Relaxed structures from a DFT study of Y at the Σ19 (116)[1-10] symmetric tilt grain boundary in bcc Mo

They can include metastable forms and reference structures, such as a clean host or a free molecule. Learned potentials proposed many of the starting structures, and made any amorphous part.

A slab (Mo108Y), relaxed in r2SCAN with the first 14 atoms held:
109
Lattice="4.4559 6.867 0 -4.4559 6.867 0 0 0 39.98" pbc="T T F"
Mo -1.113 6.954 18.646
Mo 3.343 6.954 18.646
Mo 1.115 4.88 19.193
Mo 1.115 11.747 19.193
Mo -1.113 2.616 19.312
Mo -1.113 9.483 19.312
Mo 1.115 2.745 20.704
Mo -1.113 4.949 20.741
Mo 1.115 9.612 20.704
Mo -1.113 11.816 20.741
Mo -3.341 7.062 21.288
Mo 1.115 7.062 21.288
Mo -1.113 2.389 22.086
Mo -1.113 9.256 22.086
Mo -1.113 4.168 6.501
Mo -1.113 11.035 6.501
Mo 1.115 1.923 7
Mo 1.115 8.79 7
Mo -1.113 6.514 7.424
Mo 3.343 6.514 7.424
Mo 1.115 4.424 7.796
Mo 1.115 11.291 7.796
Mo -1.113 2.305 8.276
Mo -1.113 9.172 8.276
Mo -3.341 6.993 8.816
Mo 1.115 6.993 8.816
Mo -1.113 4.834 9.397
Mo -1.113 11.701 9.397
Mo 1.115 2.666 9.897
Mo 1.115 9.533 9.897
Mo -1.113 7.354 10.406
Mo 3.343 7.354 10.406
Mo -3.341 5.182 10.884
Mo 1.115 5.182 10.884
Mo -1.113 3.004 11.396
Mo -1.113 9.871 11.396
Mo -3.341 7.703 11.908
Mo 1.115 7.703 11.908
Mo -1.113 5.542 12.44
Mo 3.343 5.542 12.44
Mo 1.115 3.381 12.954
Mo 1.115 10.248 12.954
Mo -1.113 8.07 13.437
Mo 3.343 8.07 13.437
Mo -3.341 5.912 13.975
Mo 1.115 5.912 13.975
Mo -1.113 3.739 14.47
Mo -1.113 10.606 14.47
Mo -3.341 8.427 14.959
Mo 1.115 8.427 14.959
Mo -1.113 6.262 15.511
Mo 3.343 6.262 15.511
Mo 1.115 4.109 16.023
Mo 1.115 10.976 16.023
Mo -1.113 1.897 16.449
Mo -1.113 8.764 16.448
Mo -3.341 6.625 17.088
Mo 1.115 6.625 17.088
Mo -1.113 4.499 17.547
Mo -1.113 11.366 17.547
Mo 1.115 2.257 17.934
Mo 1.115 9.124 17.934
Mo 1.115 4.637 22.433
Mo 1.115 11.504 22.433
Mo -1.113 6.747 22.875
Mo 3.343 6.748 22.876
Mo 1.115 2.02 23.543
Mo 1.115 8.887 23.543
Mo -1.113 4.236 23.962
Mo -1.113 11.104 23.962
Mo -3.341 6.387 24.461
Mo 1.115 6.387 24.461
Mo -1.113 8.548 25.031
Mo 3.343 8.547 25.035
Mo 1.115 3.868 25.515
Mo 1.115 10.735 25.515
Mo -1.113 6.037 26
Mo 3.343 6.038 26.004
Mo -3.342 8.195 26.546
Mo 1.116 8.195 26.546
Mo -1.113 3.508 27.033
Mo -1.113 10.374 27.031
Mo -3.344 5.666 27.538
Mo 1.118 5.666 27.538
Mo -1.113 7.83 28.071
Mo 3.343 7.83 28.085
Mo 1.117 3.134 28.584
Mo 1.113 10.001 28.584
Mo -1.113 5.306 29.094
Mo 3.343 5.311 29.105
Mo -3.342 7.486 29.591
Mo 1.116 7.486 29.591
Mo -1.113 2.791 30.091
Mo -1.113 9.662 30.086
Mo 1.113 4.951 30.578
Mo 1.116 11.818 30.578
Mo -1.113 7.116 31.147
Mo 3.343 7.108 31.198
Mo 1.129 2.412 31.684
Mo 1.1 9.279 31.684
Mo -1.113 4.576 32.167
Mo -1.113 11.406 32.183
Mo -3.324 6.699 32.624
Mo 1.098 6.699 32.624
Mo -1.113 2.07 33.002
Mo -1.114 8.83 32.989
Mo 1.076 4.34 33.473
Mo 1.154 11.206 33.473
Y 3.343 6.391 34.578

A slab (Mo108Y), relaxed in r2SCAN with the first 14 atoms held:
109
Lattice="4.4559 6.867 0 -4.4559 6.867 0 0 0 39.98" pbc="T T F"
Mo -1.113 6.954 18.646
Mo 3.343 6.954 18.646
Mo 1.115 4.88 19.193
Mo 1.115 11.747 19.193
Mo -1.113 2.616 19.312
Mo -1.113 9.483 19.312
Mo 1.115 2.745 20.704
Mo -1.113 4.949 20.741
Mo 1.115 9.612 20.704
Mo -1.113 11.816 20.741
Mo -3.341 7.062 21.288
Mo 1.115 7.062 21.288
Mo -1.113 2.389 22.086
Mo -1.113 9.256 22.086
Mo 1.566 6.359 5.917
Mo -1.179 3.662 6.468
Mo -1.014 10.771 6.49
Y -1.315 6.691 6.631
Mo 1.093 2.222 6.949
Mo 1.199 8.707 6.877
Mo 3.416 6.592 7.313
Mo 1.096 4.568 7.768
Mo 1.155 11.281 7.833
Mo -1.1 2.268 8.401
Mo -1.128 9.209 8.351
Mo -3.362 6.999 8.893
Mo 1.103 7.018 8.85
Mo -1.114 4.834 9.342
Mo -1.115 11.688 9.36
Mo 1.125 2.678 9.92
Mo 1.104 9.513 9.891
Mo -1.133 7.333 10.34
Mo 3.355 7.341 10.403
Mo -3.341 5.185 10.9
Mo 1.109 5.189 10.88
Mo -1.114 3.023 11.404
Mo -1.116 9.881 11.415
Mo -3.338 7.725 11.935
Mo 1.111 7.713 11.931
Mo 3.344 5.549 12.423
Mo -1.117 5.557 12.423
Mo 1.115 10.256 12.944
Mo 1.114 3.398 12.955
Mo -1.114 8.072 13.423
Mo 3.344 8.072 13.438
Mo -3.338 5.915 13.983
Mo 1.112 5.917 13.982
Mo -1.113 3.742 14.469
Mo -1.114 10.61 14.475
Mo -3.341 8.433 14.972
Mo 1.113 8.434 14.971
Mo -1.112 6.267 15.508
Mo 3.342 6.267 15.505
Mo 1.116 4.113 16.028
Mo 1.115 10.981 16.023
Mo -1.115 1.903 16.447
Mo -1.111 8.767 16.444
Mo -3.341 6.629 17.092
Mo 1.116 6.628 17.09
Mo -1.113 4.502 17.547
Mo -1.113 11.369 17.55
Mo 1.116 2.258 17.939
Mo 1.115 9.127 17.938
Mo 1.115 4.636 22.432
Mo 1.115 11.503 22.432
Mo -1.113 6.748 22.875
Mo 3.343 6.748 22.876
Mo 1.115 2.021 23.544
Mo 1.115 8.888 23.544
Mo -1.113 4.238 23.96
Mo -1.113 11.104 23.96
Mo -3.341 6.386 24.46
Mo 1.115 6.386 24.46
Mo -1.113 8.546 25.034
Mo 3.343 8.546 25.034
Mo 1.115 3.864 25.512
Mo 1.115 10.731 25.512
Mo -1.113 6.036 26.004
Mo 3.343 6.036 26.004
Mo -3.341 8.194 26.546
Mo 1.115 8.194 26.546
Mo -1.113 3.506 27.029
Mo -1.113 10.373 27.029
Mo -3.341 5.667 27.539
Mo 1.115 5.667 27.539
Mo -1.113 7.827 28.076
Mo 3.343 7.827 28.076
Mo 1.115 3.128 28.585
Mo 1.115 9.995 28.585
Mo -1.113 5.307 29.097
Mo 3.343 5.307 29.097
Mo -3.341 7.478 29.575
Mo 1.115 7.478 29.575
Mo -1.113 2.79 30.085
Mo -1.113 9.657 30.085
Mo 1.115 4.958 30.584
Mo 1.115 11.825 30.584
Mo -1.113 7.117 31.167
Mo 3.343 7.117 31.167
Mo 1.115 2.43 31.706
Mo 1.115 9.296 31.706
Mo -1.113 4.549 32.185
Mo -1.113 11.416 32.185
Mo -3.341 6.638 32.557
Mo 1.115 6.638 32.557
Mo -1.113 2.055 32.983
Mo -1.113 8.922 32.983
Mo 1.115 4.292 33.481
Mo 1.115 11.159 33.481

A slab (Mo108), relaxed in r2SCAN with the first 14 atoms held:
108
Lattice="4.4559 6.867 0 -4.4559 6.867 0 0 0 39.98" pbc="T T F"
Mo -1.113 6.954 18.646
Mo 3.343 6.954 18.646
Mo 1.115 4.88 19.193
Mo 1.115 11.747 19.193
Mo -1.113 2.616 19.312
Mo -1.113 9.483 19.312
Mo 1.115 2.745 20.704
Mo -1.113 4.949 20.741
Mo 1.115 9.612 20.704
Mo -1.113 11.816 20.741
Mo -3.341 7.062 21.288
Mo 1.115 7.062 21.288
Mo -1.113 2.389 22.086
Mo -1.113 9.256 22.086
Mo 1.307 6.313 6.085
Mo -1.008 10.932 6.502
Mo -1.03 3.886 6.562
Mo 1.169 8.716 6.94
Mo 1.015 2.082 6.958
Mo 3.353 6.549 7.306
Mo 1.12 4.518 7.84
Mo 1.136 11.304 7.842
Mo -1.112 9.19 8.31
Mo -1.108 2.262 8.364
Mo -3.328 7.002 8.842
Mo 1.088 7.032 8.886
Mo -1.115 4.84 9.357
Mo -1.099 11.692 9.374
Mo 1.129 2.665 9.912
Mo 1.098 9.53 9.897
Mo 3.352 7.344 10.39
Mo -1.129 7.353 10.359
Mo -3.333 5.198 10.89
Mo 1.111 5.186 10.899
Mo -1.115 3.021 11.399
Mo -1.111 9.884 11.411
Mo -3.339 7.723 11.919
Mo 1.116 7.715 11.942
Mo -1.114 5.557 12.43
Mo 3.346 5.551 12.425
Mo 1.118 10.262 12.946
Mo 1.112 3.399 12.959
Mo -1.114 8.077 13.427
Mo 3.344 8.072 13.432
Mo -3.337 5.918 13.981
Mo 1.111 5.92 13.983
Mo -1.113 3.741 14.467
Mo -1.113 10.611 14.47
Mo -3.34 8.434 14.966
Mo 1.115 8.437 14.973
Mo -1.112 6.267 15.509
Mo 3.343 6.27 15.504
Mo 1.117 4.114 16.028
Mo 1.115 10.982 16.024
Mo -1.114 1.904 16.445
Mo -1.113 8.768 16.445
Mo -3.342 6.629 17.092
Mo 1.116 6.628 17.09
Mo -1.114 4.501 17.545
Mo -1.113 11.369 17.549
Mo 1.116 2.259 17.936
Mo 1.115 9.127 17.938
Mo 1.115 4.636 22.433
Mo 1.115 11.503 22.432
Mo -1.113 6.748 22.876
Mo 3.343 6.748 22.876
Mo 1.115 2.02 23.545
Mo 1.115 8.888 23.545
Mo -1.113 4.237 23.96
Mo -1.113 11.104 23.96
Mo -3.341 6.386 24.46
Mo 1.115 6.386 24.46
Mo -1.113 8.545 25.034
Mo 3.343 8.545 25.034
Mo 1.115 3.863 25.513
Mo 1.115 10.73 25.513
Mo -1.113 6.035 26.004
Mo 3.343 6.035 26.004
Mo -3.341 8.193 26.546
Mo 1.115 8.192 26.546
Mo -1.113 3.505 27.029
Mo -1.113 10.372 27.029
Mo -3.341 5.666 27.539
Mo 1.115 5.666 27.539
Mo -1.113 7.826 28.076
Mo 3.343 7.826 28.076
Mo 1.115 3.127 28.585
Mo 1.115 9.994 28.585
Mo -1.113 5.305 29.097
Mo 3.343 5.305 29.097
Mo -3.34 7.476 29.575
Mo 1.115 7.476 29.575
Mo -1.113 2.789 30.085
Mo -1.113 9.655 30.085
Mo 1.115 4.956 30.584
Mo 1.115 11.823 30.584
Mo -1.113 7.115 31.167
Mo 3.343 7.115 31.167
Mo 1.115 2.428 31.706
Mo 1.115 9.295 31.706
Mo -1.112 4.547 32.186
Mo -1.112 11.414 32.186
Mo -3.34 6.636 32.557
Mo 1.115 6.636 32.558
Mo -1.112 2.052 32.984
Mo -1.112 8.919 32.984
Mo 1.115 4.29 33.481
Mo 1.115 11.157 33.481
